Crystal & Symmetry & Theory & Result \\
\hline
Ni$_{2}$Au & I4/mmm & PET-OMat-S (machine-learned potential) & C44 93.55 GPa; Poisson's ratio (Voigt–Reuss–Hill average) 0.374; longitudinal wave velocity of the polycrystalline aggregate 4.205 km s⁻¹; S-wave velocity of the polycrystalline material 1.884 km s⁻¹; θ$_{D}$^el 268.0 K \\
ordered Mg$_{0.8}$Zn$_{0.2}$Se & I$\bar{4}$m2 & PET-OMat-S (machine-learned potential) & C44 23.04 GPa; Poisson's ratio (Voigt–Reuss–Hill average) 0.335; longitudinal wave velocity of the polycrystalline aggregate 4.422 km s⁻¹; S-wave velocity of the polycrystalline material 2.200 km s⁻¹; θ$_{D}$^el 247.2 K \\
Al$_{5}$P$_{3}$NSb & R3m & PET-OMat-S (machine-learned potential) & C44 34.03 GPa; Poisson's ratio (Voigt–Reuss–Hill average) 0.328; H$_{V}$ (empirical estimate) 4.449 GPa; longitudinal wave velocity of the polycrystalline aggregate 6.203 km s⁻¹; S-wave velocity of the polycrystalline material 3.136 km s⁻¹; θ$_{D}$^el 384.6 K \\
MgIn$_{4}$As$_{4}$Se & R3m & PET-OMAD-S+D3(BJ) (machine-learned potential) & C44 16.87 GPa; Poisson's ratio (Voigt–Reuss–Hill average) 0.329; longitudinal wave velocity of the polycrystalline aggregate 3.978 km s⁻¹; S-wave velocity of the polycrystalline material 2.007 km s⁻¹; θ$_{D}$^el 223.1 K \\